## Rb2ZrF4Cl2 in C2/m, #12
r2SCAN results
remark: doubtful
me*: 5.13 mₑ

## IrRh in P-6m2, #187
HISS results
calculated bandgap: 0.00 eV

## Cu3Au-type HfIr3, strained +0.75% in shear between [001] and [110]
PBEsol results
lowest ω_opt(Γ) (< 0 if imaginary): 132.7 cm^-1

## Cd3BAsO3 in P63/mmc, #194
SevenNet-l3i5 (machine-learned potential) results
lowest ω_opt(Γ) (< 0 if imaginary): -188.2 cm^-1

## Ba3CdO4 in Cmmm
SOGGA results
θD from elastic constants: 251.5 K

## Ti4PtLi in P4/mmm, #123, (110)-plane biaxial strain: -0.8%
PET-OMat-S (machine-learned potential) results
E(ε) − E(0): 0.854 meV atom⁻¹
average in-plane stress (tensile positive): -0.954 GPa

## HfSc3Ta4Ga4 in I4mm, #107, -3% [100] uniaxial strain
r2SCAN results
DOS within ~0.4 eV of EF: 0.658 states/eV per atom
uniaxial stress (tension positive): -8.377 GPa

## Ba2LaTaO6 in R-3, #148, biaxially strained by +2.4% in the (10-10) plane, cell otherwise fixed
PBEsol results
E(ε) − E(0): 15.04 meV atom⁻¹
average in-plane stress (tensile positive): 6.129 GPa